DFT results

hexagonal TlZnP3O9 [#188] | DD-r2SCANH with spin-orbit coupling | E_g^dir − E_g (DD-r2SCANH) 0.19 eV
rhombohedral strontium orthoborate [#167] | DD-r2SCANH with spin-orbit coupling | E_g^dir − E_g (DD-r2SCANH) 0.03 eV
ScOF [Pbca] | DD-r2SCANH | E_g^dir − E_g (DD-r2SCANH) 0.08 eV
monoclinic niobium oxide dichloride [#5] | DD-r2SCANH with spin-orbit coupling | E_g^dir − E_g (DD-r2SCANH) 0.09 eV
wolframite-type zinc molybdate | DD-r2SCANH with spin-orbit coupling | E_g^dir − E_g (DD-r2SCANH) 0.02 eV
delafossite CuAlO2 [R-3m] | DD-r2SCANH with spin-orbit coupling | E_g^dir − E_g (DD-r2SCANH) 0.44 eV
rhombohedral Y2GeI2 [#166] | DD-r2SCANH with spin-orbit coupling | E_g^dir − E_g (DD-r2SCANH) 0.53 eV
triclinic B4O5S [#2] | DD-r2SCANH | E_g^dir − E_g (DD-r2SCANH) 0.18 eV